Relaxed structures from a DFT study of Br on N's site in Al7BN8 (Cm)

They can include metastable forms and reference structures, such as a clean host or a free molecule. Learned potentials proposed many of the starting structures, and made any amorphous part.

A periodic cell (Al42B6BrN47, charge +1, net moment 1 μB), relaxed in HSE06:
96
Lattice="9.7657 0 0.0055 4.8829 -9.1373 0.0027 -0.0177 0 -10.5579" pbc="T T T"
N 12.9 -6.063 -10.517
N 8.03 -3.051 -10.532
Al -0.012 -0.006 -10.549
N 3.093 -0.035 -10.511
Al 4.966 -0.007 -10.543
N 5.488 -7.605 -9.655
N 10.345 -7.591 -9.66
Al 12.2 -7.572 -9.706
Al 7.318 -1.558 -9.706
N 5.467 -1.549 -9.661
N 10.379 -1.533 -9.662
Al 7.391 -7.661 -9.63
N 10.377 -4.6 -9.621
Al 2.516 -4.527 -9.606
N 5.49 -4.538 -9.624
Al 7.374 -4.536 -9.638
Al 2.54 -1.584 -9.593
Al 4.692 -7.213 -8.063
Al 9.606 -1.917 -8.07
Al 9.947 -7.613 -7.86
Al 4.923 -4.504 -7.852
Al 5.017 -1.534 -7.867
N 8.027 -7.724 -7.759
N 12.678 -7.495 -7.825
Al 9.861 -4.627 -7.843
N 7.93 -4.443 -7.789
N 7.812 -1.704 -7.825
N 3.024 -4.831 -7.736
N 3.142 -1.236 -7.714
Al 2.546 -3.031 -7.105
Br 5.555 -9.127 -7.047
B 7.927 -9.064 -6.96
Al 7.392 -6.081 -6.97
N 10.582 -6.106 -6.966
B 12.187 -6.093 -6.96
N 5.544 -6.044 -6.998
B 7.303 -3.079 -6.981
N 10.44 -3.087 -7.005
N 5.713 -3.05 -6.982
N 5.57 -0.006 -6.976
Al 7.402 -0.023 -6.976
N 7.969 -9.092 -5.407
N 12.741 -6.121 -5.384
N 7.866 -3.046 -5.404
Al 4.87 -6.088 -5.273
Al 4.98 -3.053 -5.252
N 3.11 -3.042 -5.318
Al 9.77 -3.049 -5.284
Al 9.863 -9.135 -5.226
N 7.995 -6.086 -5.241
Al 9.868 -6.09 -5.233
N 7.907 -0.005 -5.193
Al 14.566 -9.132 -4.863
N 5.492 -4.593 -4.364
Al 7.37 -4.596 -4.356
Al 2.489 -4.532 -4.405
N 10.373 -4.542 -4.367
Al 2.525 -1.549 -4.406
N 5.503 -7.571 -4.308
Al 7.402 -7.573 -4.336
N 10.36 -7.616 -4.314
Al 12.215 -7.611 -4.311
N 10.39 -1.558 -4.327
N 5.48 -1.527 -4.334
Al 7.335 -1.539 -4.33
Al 9.842 -4.595 -2.594
Al 4.955 -4.542 -2.592
N 3.043 -4.442 -2.569
N 3.036 -1.64 -2.562
Al 4.947 -1.541 -2.56
N 12.812 -7.742 -2.492
Al 4.966 -7.594 -2.516
Al 9.833 -7.602 -2.54
N 7.918 -7.487 -2.49
N 7.926 -4.708 -2.514
Al 9.853 -1.546 -2.532
N 7.933 -1.4 -2.51
B 2.474 -3.057 -1.773
N 10.601 -3.074 -1.769
B 12.227 -9.135 -1.71
N 5.726 -6.064 -1.742
B 7.351 -6.09 -1.714
N 10.436 -6.086 -1.706
Al 12.275 -6.06 -1.692
Al 7.391 -3.061 -1.696
N 5.554 -3.049 -1.709
N 0.658 -0.004 -1.711
Al 2.5 -0.021 -1.69
N 5.712 -0.004 -1.73
N 2.972 -3.055 -0.26
N 12.75 -9.136 -0.127
N 7.866 -6.096 -0.111
Al 9.763 -6.079 0
Al 5.033 -6.05 -0.02
Al 4.85 -3.055 -0.003
Al 9.941 -3.086 -0.03

A periodic cell (Al42B6BrN47, charge +2), relaxed in DD-RSH-CAM:
96
Lattice="9.7657 0 0.0055 4.8829 -9.1373 0.0027 -0.0177 0 -10.5579" pbc="T T T"
Al 9.745 -0.001 -10.551
N 12.907 -6.088 -10.53
N 8.025 -3.05 -10.533
N 3.105 -0.001 -10.531
Al 4.979 -0.001 -10.549
N 5.489 -7.606 -9.66
N 10.351 -7.589 -9.66
Al 12.201 -7.581 -9.71
Al 7.318 -1.557 -9.714
N 5.468 -1.549 -9.663
N 10.373 -1.532 -9.658
Al 7.39 -7.645 -9.643
Al 2.489 -4.602 -9.647
N 10.371 -4.604 -9.622
N 5.488 -4.534 -9.625
Al 7.372 -4.536 -9.644
Al 2.508 -1.493 -9.645
Al 4.707 -7.229 -8.065
Al 9.59 -1.908 -8.063
Al 9.946 -7.608 -7.865
Al 5.064 -1.53 -7.868
N 8.029 -7.777 -7.773
N 12.685 -7.447 -7.827
N 3.039 -4.682 -7.798
Al 9.844 -4.623 -7.846
Al 4.961 -4.516 -7.848
N 7.923 -4.457 -7.795
N 7.803 -1.691 -7.83
N 3.149 -1.361 -7.776
N 5.542 -6.053 -7.003
Al 7.393 -6.107 -6.977
N 10.589 -6.087 -6.977
B 12.178 -6.057 -6.967
N 5.707 -3.051 -6.979
B 7.295 -3.08 -6.969
N 10.425 -3.084 -7.001
Al 2.511 -3.031 -6.98
Br 0.678 -0.001 -7.044
B 3.043 0 -6.997
N 5.567 0 -6.983
Al 7.402 0 -6.977
N 12.741 -6.09 -5.402
N 7.858 -3.048 -5.405
N 3.091 -0.001 -5.439
Al 4.872 -6.088 -5.274
N 7.998 -6.095 -5.255
N 3.115 -3.044 -5.258
Al 9.755 -3.05 -5.272
Al 9.871 -6.085 -5.235
Al 4.988 -3.054 -5.238
Al 4.98 0 -5.232
N 7.909 -0.001 -5.2
Al 9.679 -0.001 -4.855
Al 7.404 -7.585 -4.362
N 5.489 -4.598 -4.361
Al 7.367 -4.607 -4.361
Al 2.484 -4.531 -4.363
N 10.371 -4.54 -4.359
Al 2.521 -1.553 -4.364
N 5.505 -7.576 -4.317
N 10.363 -7.614 -4.329
Al 12.215 -7.605 -4.329
N 10.388 -1.562 -4.314
N 5.48 -1.524 -4.332
Al 7.332 -1.534 -4.332
Al 9.836 -7.6 -2.553
Al 9.842 -4.596 -2.585
Al 4.959 -4.543 -2.588
Al 4.953 -1.538 -2.557
N 12.817 -7.736 -2.511
Al 4.971 -7.592 -2.523
N 7.921 -7.492 -2.515
N 7.926 -4.706 -2.519
N 3.044 -4.432 -2.521
N 3.038 -1.647 -2.518
Al 9.854 -1.546 -2.52
N 7.934 -1.402 -2.513
N 5.729 -6.064 -1.745
B 7.347 -6.082 -1.728
N 10.436 -6.09 -1.708
Al 12.272 -6.077 -1.697
B 2.464 -3.057 -1.731
Al 7.389 -3.061 -1.7
N 10.612 -3.073 -1.743
N 5.553 -3.048 -1.711
N 0.659 0 -1.711
Al 2.499 -0.001 -1.701
N 5.716 0 -1.736
B 7.341 0 -1.722
N 7.866 -6.09 -0.114
N 2.983 -3.049 -0.116
N 7.868 -0.001 -0.129
Al 5.042 -6.051 -0.024
Al 9.756 -6.086 -0.007
Al 4.874 -3.053 -0.01
Al 9.925 -3.088 -0.021

A periodic cell (Al42B6BrN47), relaxed in DD-RSH-CAM with forces of up to 0.18 eV/Å left:
96
Lattice="9.7657 0 0.0055 4.8829 -9.1373 0.0027 -0.0177 0 -10.5579" pbc="T T T"
N 12.911 -6.14 -10.511
N 8.028 -2.999 -10.513
N 3.135 -0.001 -10.529
Al 9.684 -0.002 -10.493
N 5.529 -7.597 -9.653
N 10.385 -7.597 -9.663
N 5.501 -1.542 -9.667
Al 12.269 -7.73 -9.637
Al 7.415 -7.643 -9.638
Al 2.5 -4.629 -9.639
N 10.379 -4.606 -9.624
N 5.496 -4.534 -9.626
Al 7.384 -4.509 -9.636
Al 2.532 -1.498 -9.64
N 10.412 -1.543 -9.65
Al 7.386 -1.409 -9.641
Al 4.653 -7.321 -8.062
Al 9.534 -1.819 -8.06
Al 10.007 -7.589 -7.863
Al 5.125 -1.551 -7.866
N 8.069 -7.781 -7.769
N 3.029 -4.607 -7.795
Al 4.943 -4.552 -7.848
Al 9.827 -4.588 -7.845
N 7.914 -4.531 -7.79
N 3.187 -1.359 -7.772
N 12.639 -7.226 -7.715
N 7.754 -1.911 -7.718
Al 7.478 0 -7.198
N 5.525 -6.1 -7.012
Al 7.384 -6.146 -6.977
N 10.562 -6.03 -6.957
B 12.177 -5.98 -6.951
B 7.293 -3.159 -6.954
N 5.68 -3.111 -6.959
Al 2.5 -2.992 -6.981
N 10.407 -3.038 -7.01
Br 0.768 -0.003 -7.015
B 3.082 0 -7.002
N 5.606 -0.001 -7.007
N 12.742 -6.031 -5.365
N 7.858 -3.107 -5.369
N 3.136 -0.001 -5.43
Al 4.868 -6.093 -5.277
Al 9.751 -3.046 -5.276
Al 5.029 -0.001 -5.262
N 7.914 -0.001 -5.295
N 7.984 -6.104 -5.241
Al 9.858 -6.066 -5.235
Al 4.975 -3.073 -5.238
N 3.1 -3.035 -5.244
Al 9.662 -0.001 -4.866
Al 7.412 -7.6 -4.357
N 10.372 -7.604 -4.353
Al 12.227 -7.597 -4.403
Al 2.529 -1.539 -4.36
N 5.489 -1.535 -4.356
Al 7.343 -1.542 -4.406
N 5.514 -7.587 -4.315
N 5.483 -4.61 -4.343
Al 7.363 -4.621 -4.332
Al 2.48 -4.517 -4.334
N 10.366 -4.529 -4.34
N 10.397 -1.552 -4.312
N 12.824 -7.719 -2.597
Al 9.842 -7.6 -2.576
Al 9.845 -4.591 -2.567
Al 4.962 -4.549 -2.569
Al 4.959 -1.539 -2.579
N 7.941 -1.42 -2.6
Al 4.973 -7.603 -2.52
N 7.928 -7.494 -2.513
N 7.929 -4.706 -2.492
N 3.046 -4.433 -2.495
N 3.045 -1.645 -2.517
Al 9.856 -1.537 -2.517
N 5.696 -0.001 -1.791
B 7.35 0 -1.815
N 5.733 -6.069 -1.732
B 7.359 -6.074 -1.706
N 10.447 -6.097 -1.713
Al 12.286 -6.113 -1.686
B 2.476 -3.065 -1.709
N 10.616 -3.07 -1.729
N 5.564 -3.042 -1.716
Al 7.403 -3.026 -1.689
N 0.66 -0.001 -1.683
Al 2.5 -0.001 -1.686
N 7.837 0 -0.368
N 7.889 -6.081 -0.116
N 3.007 -3.059 -0.119
Al 5.043 -6.064 -0.002
Al 9.789 -6.098 0.002
Al 9.925 -3.076 0
Al 4.907 -3.042 -0.001
Al 5.04 -0.001 -0.006

A periodic cell (Al42B6BrN47, charge -1, net moment 1 μB), relaxed in DD-RSH-CAM with forces of up to 0.18 eV/Å left:
96
Lattice="9.7657 0 0.0055 4.8829 -9.1373 0.0027 -0.0177 0 -10.5579" pbc="T T T"
N 12.914 -6.146 -10.501
N 8.03 -2.994 -10.504
Al 9.702 -0.001 -10.514
N 5.53 -7.597 -9.661
Al 7.421 -7.644 -9.682
N 10.398 -7.601 -9.676
Al 2.538 -1.497 -9.684
N 5.514 -1.539 -9.679
N 10.413 -1.543 -9.658
Al 12.28 -7.744 -9.638
Al 2.504 -4.636 -9.623
N 10.382 -4.608 -9.612
N 5.5 -4.532 -9.614
Al 7.388 -4.502 -9.619
Al 7.397 -1.395 -9.641
Al 4.663 -7.317 -8.064
Al 9.544 -1.823 -8.063
Al 10.018 -7.588 -7.878
Al 5.136 -1.551 -7.88
N 8.077 -7.774 -7.835
N 3.033 -4.604 -7.777
Al 4.947 -4.551 -7.837
Al 9.83 -4.59 -7.835
N 7.918 -4.534 -7.772
N 3.196 -1.365 -7.838
N 12.65 -7.223 -7.712
N 7.764 -1.914 -7.715
Al 7.488 0 -7.202
B 3.123 -0.001 -7.089
Al 7.395 -6.17 -6.969
N 5.534 -6.101 -7.012
N 10.564 -6.036 -6.953
N 5.682 -3.106 -6.955
Al 2.511 -2.968 -6.973
N 10.415 -3.038 -7.01
Br 0.755 -0.003 -7.015
N 5.621 0 -7.022
B 12.188 -5.977 -6.939
B 7.304 -3.162 -6.941
N 3.163 -0.001 -5.581
N 12.747 -6.022 -5.365
N 7.864 -3.116 -5.368
Al 4.878 -6.094 -5.273
Al 9.761 -3.045 -5.271
Al 5.016 -0.001 -5.275
N 7.917 -0.001 -5.295
N 7.976 -6.147 -5.223
Al 9.847 -6.076 -5.23
Al 4.963 -3.064 -5.232
N 3.092 -2.993 -5.227
Al 9.668 -0.002 -4.855
N 10.376 -7.608 -4.353
Al 12.23 -7.595 -4.402
N 5.492 -1.532 -4.355
Al 7.347 -1.545 -4.405
Al 7.437 -7.703 -4.308
N 5.509 -7.581 -4.316
N 5.486 -4.604 -4.344
Al 7.368 -4.643 -4.329
Al 2.485 -4.496 -4.332
N 10.368 -4.535 -4.341
N 10.392 -1.559 -4.314
Al 2.554 -1.437 -4.312
N 12.828 -7.725 -2.596
Al 9.826 -7.598 -2.575
Al 9.847 -4.592 -2.565
Al 4.965 -4.549 -2.568
Al 4.942 -1.542 -2.578
N 7.947 -1.416 -2.6
Al 4.987 -7.597 -2.523
N 7.936 -4.672 -2.491
N 3.054 -4.466 -2.494
Al 9.871 -1.543 -2.52
N 7.929 -7.368 -2.442
N 3.045 -1.771 -2.446
Al 2.527 -0.001 -1.8
N 5.699 -0.001 -1.795
B 7.362 0 -1.823
N 5.73 -6.057 -1.724
B 7.383 -6.056 -1.699
N 10.455 -6.097 -1.71
Al 12.292 -6.123 -1.684
B 2.5 -3.083 -1.701
N 10.612 -3.084 -1.721
N 5.571 -3.042 -1.713
Al 7.409 -3.016 -1.686
N 0.673 -0.001 -1.697
N 7.852 -0.001 -0.378
N 7.896 -6.052 -0.091
N 3.013 -3.087 -0.095
Al 5.044 -6.058 -0.002
Al 9.794 -6.096 0.003
Al 9.927 -3.082 0.001
Al 4.911 -3.045 0
N 3.15 -0.002 -0.027
Al 5.034 -0.001 -0.021

A periodic cell (Al42B6BrN47, charge -2), relaxed in DD-RSH-CAM with forces of up to 0.10 eV/Å left:
96
Lattice="9.7657 0 0.0055 4.8829 -9.1373 0.0027 -0.0177 0 -10.5579" pbc="T T T"
Al 4.873 -9.118 -10.505
N 7.98 -9.096 -10.483
Al 9.87 -9.136 -10.526
Al 9.639 -6.084 -10.482
N 12.874 -6.062 -10.535
Al 4.855 -3.054 -10.532
N 7.99 -3.069 -10.495
Al 9.867 -3.02 -10.457
Al 7.355 -7.442 -9.817
N 5.451 -7.563 -9.675
N 10.43 -7.606 -9.715
Al 12.254 -7.574 -9.685
Al 7.409 -4.63 -9.569
N 10.349 -4.573 -9.624
Al 12.206 -4.601 -9.61
N 5.485 -4.544 -9.627
Al 7.343 -1.572 -9.614
N 5.457 -1.545 -9.631
Al 2.485 -1.489 -9.55
N 10.365 -1.459 -9.517
N 8.357 -6.371 -8.576
Al 9.878 -7.427 -7.965
Al 4.796 -7.567 -7.878
Al 9.658 -4.617 -7.882
Al 4.907 -4.524 -7.852
N 12.678 -7.394 -7.82
N 2.997 -4.737 -7.778
N 7.791 -1.591 -7.766
Al 4.974 -1.497 -7.825
N 7.79 -4.152 -7.705
N 3.114 -1.701 -7.714
Al 9.748 -1.474 -7.709
Br 7.197 -8.349 -7.468
Al 7.35 -5.833 -7.062
Al 12.255 -9.063 -6.973
N 10.331 -9.025 -7.019
B 12.174 -6.064 -7.032
N 5.496 -6.041 -7.027
N 10.609 -6.033 -6.972
N 10.307 -3.122 -6.989
N 5.644 -2.995 -6.958
B 7.264 -2.943 -6.984
Al 2.378 -3.188 -6.912
B 2.41 -0.816 -6.489
Al 0.095 -0.138 -5.384
Al 4.868 -6.142 -5.302
N 7.988 -6.123 -5.322
Al 9.877 -6.108 -5.255
N 12.745 -6.128 -5.347
Al 9.711 -3.084 -5.253
N 7.825 -3.027 -5.338
N 3.075 -3.131 -5.185
Al 4.954 -3.067 -5.23
Al 4.932 -0.035 -5.238
N 7.929 -0.025 -5.213
N 3.084 -0.225 -5.143
N 5.499 -7.699 -4.449
Al 7.381 -7.668 -4.416
N 5.468 -4.633 -4.372
Al 7.348 -4.609 -4.401
Al 12.24 -7.664 -4.335
N 10.362 -7.641 -4.331
Al 2.46 -4.611 -4.319
N 10.348 -4.58 -4.319
N 10.28 -1.613 -4.255
N 5.497 -1.549 -4.314
Al 7.362 -1.516 -4.31
Al 2.398 -1.686 -4.239
Al 4.95 -7.67 -2.629
Al 9.809 -7.603 -2.56
N 7.892 -7.525 -2.583
N 7.889 -4.675 -2.593
Al 4.916 -4.568 -2.6
Al 4.934 -1.56 -2.554
N 12.792 -7.761 -2.496
Al 9.812 -4.59 -2.542
N 3.005 -4.457 -2.483
Al 9.786 -1.529 -2.5
N 7.882 -1.401 -2.451
N 3.008 -1.709 -2.427
N 5.652 -6.104 -1.822
B 7.306 -6.053 -1.824
N 10.388 -6.1 -1.677
Al 12.227 -6.104 -1.678
N 5.52 -3.077 -1.698
Al 7.361 -3.081 -1.665
N 10.563 -3.052 -1.662
N 0.649 -0.008 -1.685
Al 2.488 -0.012 -1.683
N 5.681 -0.018 -1.727
B 7.329 -0.033 -1.692
B 2.435 -3.042 -1.646
N 7.789 -6.028 -0.401
N 2.969 -3.038 -0.07
N 7.877 -0.021 -0.106
Al 4.995 -6.047 -0.031

A periodic cell (Al42B6BrN47, charge -3, net moment 1 μB), relaxed in DD-RSH-CAM with forces of up to 0.13 eV/Å left:
96
Lattice="9.7657 0 0.0055 4.8829 -9.1373 0.0027 -0.0177 0 -10.5579" pbc="T T T"
N 7.998 -9.097 -10.488
Al 9.887 -9.134 -10.532
Al 9.652 -6.089 -10.474
N 12.881 -6.069 -10.522
N 7.997 -3.064 -10.496
Al 4.862 -3.049 -10.534
Al 9.88 -3.025 -10.453
Al 4.858 -9.116 -10.441
Al 7.373 -7.442 -9.822
N 10.456 -7.609 -9.718
Al 12.285 -7.601 -9.66
N 5.496 -7.53 -9.707
Al 2.447 -4.601 -9.603
Al 7.407 -4.621 -9.572
N 10.353 -4.581 -9.619
N 5.486 -4.535 -9.626
Al 7.364 -1.551 -9.611
N 5.479 -1.542 -9.647
Al 2.505 -1.493 -9.548
N 10.395 -1.489 -9.526
N 8.371 -6.42 -8.565
Al 9.909 -7.424 -7.964
Al 4.754 -7.633 -7.933
Al 9.661 -4.601 -7.873
N 12.652 -7.331 -7.773
N 2.985 -4.705 -7.764
Al 4.893 -4.542 -7.846
N 7.743 -1.641 -7.751
Al 5.019 -1.506 -7.833
N 7.785 -4.187 -7.705
N 3.173 -1.699 -7.738
Al 9.693 -1.41 -7.718
Br 7.109 -8.398 -7.471
Al 7.341 -5.875 -7.075
Al 12.291 -9.061 -6.995
N 10.345 -9.022 -7.027
N 5.479 -6.081 -7.046
N 10.595 -6.011 -6.959
B 12.165 -6.032 -7.012
N 10.294 -3.092 -7.006
N 5.641 -3.024 -6.955
B 7.255 -2.97 -6.985
Al 2.365 -3.127 -6.905
B 2.464 -0.848 -6.467
Al 9.805 -0.154 -5.354
Al 4.862 -6.157 -5.313
N 7.975 -6.13 -5.324
Al 9.862 -6.095 -5.253
N 12.739 -6.113 -5.332
Al 9.707 -3.057 -5.269
N 7.821 -3.035 -5.339
N 3.084 -3.138 -5.175
Al 4.951 -3.077 -5.233
Al 4.959 -0.024 -5.243
N 7.88 -0.014 -5.196
N 3.12 -0.2 -5.141
N 5.487 -7.707 -4.434
Al 7.373 -7.674 -4.416
N 5.469 -4.644 -4.377
Al 7.346 -4.613 -4.407
N 10.356 -7.621 -4.326
Al 12.228 -7.646 -4.329
Al 2.453 -4.604 -4.315
N 10.339 -4.566 -4.322
Al 2.388 -1.669 -4.279
N 5.492 -1.557 -4.32
Al 7.352 -1.522 -4.314
N 10.275 -1.609 -4.234
Al 4.949 -7.674 -2.612
Al 9.802 -7.6 -2.56
N 7.885 -7.521 -2.579
N 7.89 -4.674 -2.595
Al 4.916 -4.569 -2.607
Al 4.921 -1.56 -2.564
N 12.792 -7.752 -2.5
Al 9.813 -4.585 -2.543
N 3.005 -4.459 -2.478
Al 9.788 -1.524 -2.482
N 7.88 -1.407 -2.463
N 3 -1.708 -2.439
N 5.658 -6.095 -1.822
B 7.312 -6.047 -1.82
N 10.391 -6.098 -1.677
Al 12.23 -6.108 -1.666
N 5.521 -3.076 -1.706
Al 7.363 -3.075 -1.667
N 10.565 -3.058 -1.66
B 2.439 -3.044 -1.651
N 0.641 -0.008 -1.656
Al 2.479 -0.016 -1.678
N 5.671 -0.018 -1.743
B 7.33 -0.035 -1.703
N 7.808 -6.016 -0.398
N 7.862 -0.024 -0.164
N 2.981 -3.044 -0.078
Al 5.005 -6.035 -0.036

A periodic cell (Al42B6BrN47, charge -4), relaxed in DD-RSH-CAM with forces of up to 0.18 eV/Å left:
96
Lattice="9.7657 0 0.0055 4.8829 -9.1373 0.0027 -0.0177 0 -10.5579" pbc="T T T"
N 8.015 -9.097 -10.491
Al 9.916 -9.131 -10.544
N 12.886 -6.105 -10.498
Al 4.868 -3.034 -10.531
N 7.995 -3.024 -10.491
Al 14.567 -9.107 -10.417
Al 9.668 -6.102 -10.449
Al 9.878 -3.017 -10.449
Al 7.396 -7.448 -9.803
N 10.496 -7.618 -9.72
N 5.52 -7.529 -9.701
N 5.498 -1.534 -9.651
Al 12.34 -7.713 -9.606
Al 2.453 -4.621 -9.591
Al 7.393 -4.576 -9.585
N 10.354 -4.577 -9.614
N 5.479 -4.528 -9.627
Al 7.402 -1.448 -9.585
Al 2.514 -1.485 -9.541
N 10.399 -1.484 -9.52
N 8.415 -6.492 -8.535
Al 4.687 -7.632 -7.957
Al 9.98 -7.424 -7.959
Al 9.661 -4.607 -7.866
Al 4.884 -4.546 -7.842
Al 5.058 -1.512 -7.837
N 12.629 -7.228 -7.696
N 2.979 -4.657 -7.748
N 7.782 -4.239 -7.71
N 3.206 -1.683 -7.739
N 7.712 -1.739 -7.709
Al 9.627 -1.44 -7.743
Br 7.002 -8.431 -7.465
Al 12.333 -9.063 -7.092
N 5.473 -6.087 -7.05
Al 7.346 -5.922 -7.087
N 10.363 -9.025 -7.034
B 12.167 -5.977 -6.967
N 10.283 -3.086 -7.003
B 7.252 -3.021 -6.979
N 10.59 -5.979 -6.932
Al 2.36 -3.08 -6.894
N 5.635 -3.052 -6.947
B 2.512 -0.843 -6.457
Al 9.768 -0.143 -5.374
Al 4.86 -6.156 -5.316
N 7.966 -6.138 -5.317
N 12.742 -6.078 -5.305
N 7.822 -3.068 -5.334
Al 9.703 -3.061 -5.264
Al 4.989 -0.017 -5.255
Al 9.851 -6.086 -5.244
N 3.08 -3.136 -5.16
Al 4.942 -3.088 -5.232
N 7.855 -0.013 -5.232
N 3.151 -0.179 -5.139
N 5.487 -7.71 -4.438
Al 7.374 -7.677 -4.411
Al 12.227 -7.637 -4.361
N 5.468 -4.649 -4.364
Al 7.342 -4.625 -4.393
Al 7.346 -1.532 -4.355
N 10.356 -7.611 -4.331
Al 2.449 -4.593 -4.288
N 10.333 -4.56 -4.304
Al 2.38 -1.649 -4.305
N 5.489 -1.565 -4.336
N 10.266 -1.597 -4.248
Al 4.946 -7.675 -2.615
Al 9.799 -7.597 -2.566
N 7.882 -7.513 -2.57
N 7.887 -4.675 -2.578
Al 4.913 -4.571 -2.595
Al 4.909 -1.56 -2.583
N 12.792 -7.738 -2.549
Al 9.809 -4.586 -2.525
N 3.001 -4.46 -2.454
Al 9.783 -1.517 -2.491
N 7.876 -1.423 -2.526
N 2.99 -1.708 -2.447
N 5.659 -6.096 -1.811
B 7.315 -6.041 -1.801
N 5.652 -0.02 -1.782
B 7.331 -0.043 -1.775
N 10.391 -6.103 -1.669
N 5.518 -3.069 -1.708
Al 7.363 -3.051 -1.667
N 10.561 -3.053 -1.657
N 0.638 -0.006 -1.653
Al 2.475 -0.016 -1.67
Al 12.234 -6.133 -1.645
B 2.439 -3.045 -1.646
N 7.816 -6.006 -0.374
N 7.839 -0.032 -0.329
N 2.982 -3.044 -0.072
Al 5.004 -6.043 -0.023

A periodic cell (Al42B6BrN47, charge +1, net moment 1 μB), relaxed in DD-RSH-CAM with forces of up to 0.12 eV/Å left:
96
Lattice="9.7657 0 0.0055 4.8829 -9.1373 0.0027 -0.0177 0 -10.5579" pbc="T T T"
N 12.897 -6.064 -10.518
N 8.026 -3.052 -10.532
Al -0.014 -0.006 -10.549
N 3.093 -0.034 -10.51
Al 4.966 -0.006 -10.542
N 5.486 -7.603 -9.655
N 10.348 -7.592 -9.659
Al 12.201 -7.572 -9.706
Al 7.318 -1.559 -9.707
N 5.469 -1.548 -9.661
N 10.375 -1.536 -9.663
Al 7.39 -7.661 -9.631
N 10.375 -4.601 -9.623
Al 2.513 -4.528 -9.608
N 5.489 -4.539 -9.626
Al 7.372 -4.537 -9.64
Al 2.537 -1.582 -9.595
Al 4.693 -7.214 -8.062
Al 9.604 -1.919 -8.069
Al 9.95 -7.612 -7.86
Al 4.926 -4.505 -7.852
Al 5.021 -1.532 -7.867
N 8.031 -7.725 -7.758
N 12.682 -7.494 -7.827
Al 9.861 -4.627 -7.844
N 7.929 -4.447 -7.79
N 7.814 -1.703 -7.826
N 3.025 -4.826 -7.737
N 3.148 -1.237 -7.714
Al 2.543 -3.03 -7.1
Br 5.554 -9.129 -7.045
B 7.933 -9.066 -6.959
Al 7.391 -6.082 -6.969
N 10.583 -6.105 -6.967
B 12.188 -6.088 -6.96
N 5.543 -6.045 -7
B 7.302 -3.079 -6.98
N 10.436 -3.088 -7.005
N 5.712 -3.05 -6.982
N 5.573 -0.005 -6.977
Al 7.403 -0.021 -6.975
N 7.976 -9.092 -5.407
N 12.742 -6.119 -5.382
N 7.867 -3.046 -5.402
Al 4.87 -6.088 -5.273
Al 4.98 -3.053 -5.252
Al 9.768 -3.05 -5.283
N 3.109 -3.042 -5.315
Al 9.866 -9.135 -5.226
N 7.994 -6.086 -5.241
Al 9.868 -6.09 -5.233
N 7.908 -0.005 -5.191
Al 14.563 -9.133 -4.86
N 5.491 -4.593 -4.365
Al 7.368 -4.597 -4.357
Al 2.487 -4.531 -4.403
N 10.372 -4.543 -4.367
Al 2.524 -1.549 -4.405
N 5.502 -7.574 -4.307
Al 7.401 -7.572 -4.339
N 10.363 -7.615 -4.315
Al 12.215 -7.61 -4.313
N 10.389 -1.557 -4.325
N 5.482 -1.527 -4.335
Al 7.334 -1.538 -4.33
Al 9.843 -4.595 -2.594
Al 4.955 -4.542 -2.593
N 3.043 -4.445 -2.569
N 3.037 -1.636 -2.563
Al 4.948 -1.541 -2.562
N 12.813 -7.74 -2.494
Al 4.967 -7.595 -2.515
Al 9.834 -7.601 -2.542
N 7.919 -7.489 -2.494
N 7.927 -4.706 -2.516
Al 9.854 -1.546 -2.531
N 7.933 -1.402 -2.512
B 2.474 -3.058 -1.769
N 10.598 -3.074 -1.766
B 12.225 -9.134 -1.709
N 5.724 -6.065 -1.741
B 7.349 -6.091 -1.714
N 10.436 -6.086 -1.706
Al 12.273 -6.06 -1.691
Al 7.389 -3.061 -1.696
N 5.554 -3.049 -1.711
N 0.659 -0.004 -1.71
Al 2.5 -0.02 -1.689
N 5.709 -0.003 -1.73
N 2.975 -3.054 -0.258
N 12.751 -9.136 -0.125
N 7.868 -6.096 -0.109
Al 9.764 -6.081 -0.001
Al 5.03 -6.049 -0.02
Al 4.851 -3.054 -0.004
Al 9.937 -3.088 -0.029
